Computed values

gaseous SnH2F2⁺ (doublet, cation of: difluorodihydridotin) was studied in ωB97X-D3(BJ), where its highest Hirshfeld atomic spin density on any H atom equals 0.70 and its Hirshfeld spin density on each fluorine atom equals 0.04.
Within ωB97X-D3(BJ), gaseous SnH3F⁺ (doublet, rearranged, cation of: fluorotrihydridotin) is found to have a highest Hirshfeld atomic spin density on any H atom of 0.12 and a Hirshfeld spin population ρ_spin(F) of 0.01.